DFT results

formula, space group, system, method, remark, result
Sn₂GeSi, "P3m1, No. 156", "neutral Ge monovacancy (next to 4 Si), 32-site supercell", DFT-PBEsol, -, density of states within about 0.4 eV of the Fermi level 0.235 states/eV per atom
Nb2AlC MAX phase, P63/mmc, "Mo substituting for Nb, 1 in 16", r2SCAN+SOC, -, density of states within about 0.4 eV of the Fermi level 0.351 states/eV per atom
TiAl₃O₆, "R3, No. 146", "neutral Al monovacancy (site 3 of 3), 40-site supercell", rVV10, doubtful, density of states within about 0.4 eV of the Fermi level 0.146 states/eV per atom; spin polarisation near the Fermi level 72.00 %
TaRu3, Pm-3m, "neutral Ta-on-Ru antisite, 32-atom cell", DFT-PBE, -, density of states within about 0.4 eV of the Fermi level 1.079 states/eV per atom
CaF2-type CoSi₂, -, "neutral Si interstitial, 24-site supercell", DFT (LDA), -, density of states within about 0.4 eV of the Fermi level 0.220 states/eV per atom
GeSe₂, "P-3m1, No. 164", -, DFT-PBE, -, density of states within about 0.4 eV of the Fermi level 0.302 states/eV per atom
NiCu₉, "P-6m2, No. 187", -, DFT-PBEsol, -, density of states within about 0.4 eV of the Fermi level 0.451 states/eV per atom; largest spin moment on one atom 0.105 μB
Ta₂NbN₃, "P-62c, No. 190", "vanadium substitutional on Ta (6-fold site), x_V = 25%", DFT (LDA), -, density of states within about 0.4 eV of the Fermi level 0.163 states/eV per atom
GeC, Imm2, -, DFT-PBEsol, -, density of states within about 0.4 eV of the Fermi level 0.294 states/eV per atom
Si₆C₅Ge, "Pmm2, No. 25", "B substitutional on C (site 3 of 3), x_B = 20%", TPSS, -, density of states within about 0.4 eV of the Fermi level 0.064 states/eV per atom
Ge4Si3C, R3m, "P substituting for Ge (site 2 of 4), 1 in 16", DFT-PBEsol, -, density of states within about 0.4 eV of the Fermi level 0.139 states/eV per atom
LiPt₇, "Fm-3m, No. 225", "Ni substitutional on Pt (next to 2 Li and 10 Pt), 1 out of 28", vdW-DF-C09, -, density of states within about 0.4 eV of the Fermi level 0.994 states/eV per atom
Ag, Im-3m, -, DFT-r2SCAN, -, density of states within about 0.4 eV of the Fermi level 0.260 states/eV per atom
CaFe2PAs, I4mm, "neutral P-on-As antisite, 25-atom cell", DFT-r2SCAN, -, density of states within about 0.4 eV of the Fermi level 0.476 states/eV per atom
HfNi₂Si₂, "I4/mmm, No. 139", "Sc substitutional on Hf, 1 out of 5", DFT (LDA), -, density of states within about 0.4 eV of the Fermi level 0.557 states/eV per atom
CaNiZnP₂, "I-4m2, No. 119", "Fe substitutional on Ni, 1 out of 5", DFT-PBEsol, -, density of states within about 0.4 eV of the Fermi level 0.434 states/eV per atom; spin polarisation near the Fermi level -2.59 %; net spin moment of the cell 1.2 μB; largest spin moment on one atom 1.121 μB